(C4H8N10)Cl2·2H2O in P-1, triclinic was studied in r²SCAN+rVV10, where its elastic constant (C24) equals 1.3 GPa, its elastic constant (C25) equals 4.0 GPa, its elastic constant (C26) equals 1.4 GPa, its elastic constant (C34) equals 10.4 GPa, its elastic constant (C35) equals -8.1 GPa and its elastic constant (C36) equals 1.5 GPa. Y2Cu in Pnma, orthorhombic was studied in r²SCAN, where its formation energy equals -0.16 eV/atom. PbGa2O4 in Ama2, orthorhombic was studied in r²SCAN, where its calculated band gap equals 4.00 eV. CsRb2HgF6 in P21/c, monoclinic was studied in r²SCAN shifted to the HSE06 gap, where its refractive index at long wavelengths equals 1.60, its electronic permittivity equals 2.56, its refractive index at 589 nm equals 1.71, its birefringence at long wavelengths equals 0.067, its birefringence at 589 nm equals 0.105 and its onset of direct absorption at 1 per μm equals 1.61 eV. MnRh2Ga3 in P4/mmm, tetragonal was studied in r²SCAN, where its largest spin moment within a sphere equals 3.23 μB. Within r²SCAN, CaBi2PtO6 in R3, rhombohedral is found to have a calculated least direct gap slope with log volume of -0.82 eV and a hydrostatic bulk modulus of 93.6 GPa. Within r²SCAN, Mg14NiSn in P-6m2 is found to have a nearest neighbours (Mg–Ni) of 2.94 Å, a nearest neighbours (Mg–Mg) of 2.99 Å and a nearest neighbours (Mg–Sn) of 3.12 Å. Cr2MnFeAl2 in P4mm, tetragonal was studied in r²SCAN, where its electrons per atom (filled shells, Cr 3d) equals 5.1, its band centre from the Fermi level (filled shells, Cr 3d) equals -2.28 eV, its electrons per atom (filled shells, Mn 3d) equals 5.6, its band centre from the Fermi level (filled shells, Mn 3d) equals -3.07 eV, its electrons per atom (filled shells, Fe 3d) equals 6.9 and its band centre from the Fermi level (filled shells, Fe 3d) equals -2.28 eV. Within r²SCAN, Y2Mg2Cu15 in R-3m, rhombohedral is found to have an interband ε2 (0.5 eV) of 124, an interband ε2 (0.75 eV) of 62, an interband ε2 (1 eV) of 29, an interband ε2 (1.25 eV) of 19, an interband ε2 (1.5 eV) of 12 and an interband ε2 (2 eV) of 10. Ca3MnNi8 in R3m, rhombohedral was studied in r²SCAN, where its plasma frequency equals 2.68 eV, its rms Fermi velocity equals 2.44 ×10⁵ m/s, its resistivity times mean free path equals 19.7 ×10⁻¹⁶ Ω m², its lowest plasma frequency equals 2.23 eV, its highest plasma frequency equals 2.88 eV and its resistivity times mean free path along best axis equals 17.7 ×10⁻¹⁶ Ω m². V4AsPN2 in P-6m2, hexagonal was studied in r²SCAN, where its nearest neighbours (V–N) equals 2.02 Å, its nearest neighbours (V–P) equals 2.42 Å and its nearest neighbours (V–As) equals 2.60 Å. Within r²SCAN, recoil-free γ-ray resonance absorption by ruthenium-99 in KRu2P2 in I4/mmm, tetragonal is found to have an isomer shift against Ru metal (Ru) of -0.40 mm/s, a quadrupole coupling (Ru) of 0.58 mm/s, a field gradient Vzz (Ru) of 7.47 ×10²¹ V/m² and a field gradient's asymmetry (Ru) of 0.00. Within r²SCAN, Bi4O5Br2 in P21, monoclinic is found to have an electron effective mass of 0.55 m_e. Within r²SCAN, Nb3CuC in Cmcm is found to have a wavelength (dip in reflectance) of 390 nm and a reflectance (dip in reflectance) of 44 %. Pt9CuSn2 in P4/mmm, tetragonal was studied in r²SCAN, where its width of hyperbolic range equals 0.00 eV and its mean interband ε2 from 800 to 2500 nm equals 37. Within r²SCAN+rVV10, Cs3LaSm2S6 in C2/m, monoclinic is found to have an electron effective mass of 0.53 m_e. Within r²SCAN+U, FeSb(P2O7)2 in Pna21, orthorhombic is found to have a largest spin moment within a sphere of 4.10 μB, a mean spin splitting in the top 1 eV of filled states of 0.005 eV, a mean spin splitting in the bottom 1 eV of empty states of 0.00 eV and a best other order less best altermagnet of 0.2 meV per magnetic atom. Ga3O3N in Pm was studied in r²SCAN, where its formation energy equals -1.61 eV/atom. Within r²SCAN, La5Rh2Pd2 in Cmce, orthorhombic is found to have a formation energy of -0.73 eV/atom. HfAgAu2 in Fm-3m was studied in r²SCAN, where its nearest neighbours (Ag–Au) equals 2.86 Å and its nearest neighbours (Hf–Au) equals 2.86 Å. Ag2AuGa8 in C2/m, monoclinic was studied in r²SCAN, where its calculated band gap with spin-orbit coupling equals 0.00 eV. Within r²SCAN, Mg2CoZn in Imm2, orthorhombic is found to have a nearest neighbours (Co–Zn) of 2.47 Å and a nearest neighbours (Mg–Co) of 2.72 Å. Ca2PN3 in Cmce, orthorhombic was studied in r²SCAN, where its electron density of states mass equals 0.68 m_e, its effective density of conduction states at 300 K equals 1.4e+19 per cm³, its distance to the next conduction band equals 0.07 eV, its hole mass equals 0.89 m_e, its hole density of states mass equals 2.6 m_e and its effective density of valence states at 300 K equals 1e+20 per cm³. Within r²SCAN, IrCuSn4 in I4/mcm, tetragonal is found to have an electrons per atom (filled shells, Sn 5p) of 2.6 and a band centre from the Fermi level (filled shells, Sn 5p) of -4.22 eV.